Calculated properties

compound & system & theory & remark & BE(Ga 2p3/2) relative to E$_{vac}$ of the surface prior to adsorption (single-line experimental calibration) [eV] \\
\hline
pristine surface of amorphous InGaZnO$_{4}$ & surface Ga atom (bonded to 4 O, and to S of the adsorbate; 1.7 Å below the adsorbate-free surface's top heavy atom) beside intact adsorbed EtSH, at a coverage of 0.86/nm² & HSE06 ΔSCF on r2SCAN+rVV10 geometries & its lab check passed, but had no case like this; one small patch, and a learned potential made the glass; its calibration, in a metal, may not carry over; at best metastable, as a reacted form is lower & 1122.94 \\